{"compound": "RbTaOCl4", "space_group": "P4, no. 75", "system": "start: r²SCAN", "method": "GW (G0W0@r2SCAN)", "calculated band gap [eV]": 5.5}
{"compound": "PbHg2SeS2", "space_group": "P1, no. 1", "method": "HSE06+D3", "calculated band gap [eV]": 1.9}
{"compound": "NaAcSb2Te", "space_group": "P4/nmm, no. 129", "method": "r2SCAN+rVV10", "calculated band gap [eV]": 0.0}
{"compound": "tetragonal hafnium oxide", "lab value": "HfO2 (phase not stated): band gap 5.8 eV (approximate)", "method": "HSE06", "calculated band gap [eV]": 6.4}
{"compound": "Rb2MgCdSb2", "space_group": "P-6m2, no. 187", "method": "HSE06", "calculated band gap [eV]": 0.9}
{"compound": "Lu2ZnS4", "space_group": "Fd-3m, no. 227", "lab value": "Lu2ZnS4 (olivine type, Pnma): band gap 3.7 eV", "method": "HSE06", "calculated band gap [eV]": 1.7}
{"compound": "ZnIBr", "space_group": "I2_12_12_1, no. 24", "method": "DD-RSH-CAM with spin-orbit coupling", "calculated band gap [eV]": 5.2}
{"compound": "BaPbHf2S6", "space_group": "Pmn2_1, no. 31", "method": "r2SCAN+rVV10", "calculated band gap [eV]": 1.4}
{"compound": "strontium hydride", "space_group": "P4/nmm, no. 129", "method": "HSE06", "calculated band gap [eV]": 4.0}
{"compound": "Rb3Cu3As2", "space_group": "R-3m", "method": "DD-r2SCANH with spin-orbit coupling", "calculated band gap [eV]": 2.4}
{"compound": "CeCrF6", "space_group": "R-3, no. 148", "method": "r2SCAN+U", "calculated band gap [eV]": 1.0}
{"compound": "lanthanum oxyselenide", "space_group": "P-3m1, no. 164", "method": "DD-r2SCANH with spin-orbit coupling", "calculated band gap [eV]": 3.8}
{"compound": "Li2ZnSe2", "space_group": "R3m", "method": "r2SCAN", "calculated band gap [eV]": 2.3}
{"compound": "Na9Sn4", "space_group": "P6_3/mmc, no. 194", "method": "r2SCAN", "calculated band gap [eV]": 0.0}
{"compound": "LuAc2GaO6", "space_group": "Fm-3m, no. 225", "method": "HSE06", "calculated band gap [eV]": 4.7}
{"compound": "KTlCl2", "space_group": "P4/mmm, no. 123", "method": "DD-r2SCANH with spin-orbit coupling", "calculated band gap [eV]": 4.2}
{"compound": "palladium antimonide", "space_group": "Pm-3m, no. 221", "lab value": "PdSb (B8_1, P63/mmc): band gap 0 eV (a metal, no gap)", "method": "r2SCAN", "calculated band gap [eV]": 0.0}
{"compound": "BaSnF6", "space_group": "R-3", "method": "HSE06", "calculated band gap [eV]": 7.8}
{"compound": "YSbSiO6", "space_group": "P312, no. 149", "method": "HSE06", "calculated band gap [eV]": 6.0}
{"compound": "gallium arsenide", "lab value": "band gap 1.42 eV (300 K, bulk)", "method": "HSE06", "calculated band gap [eV]": 1.4}
{"compound": "SnTaS2", "space_group": "P-6m2, no. 187", "lab value": "SnTaS2 (P63/mmc): band gap 0 eV (a metal, no gap)", "method": "r2SCAN+rVV10", "calculated band gap [eV]": 0.0}
{"compound": "Suzuki-type Na6CdCl8", "method": "HSE06", "calculated band gap [eV]": 5.6}
{"compound": "Ba2MgH6", "space_group": "P-3m1, no. 164", "method": "r2SCAN+rVV10", "calculated band gap [eV]": 3.4}
{"compound": "KMgP", "space_group": "P4/nmm, no. 129", "method": "HSE06", "calculated band gap [eV]": 2.6}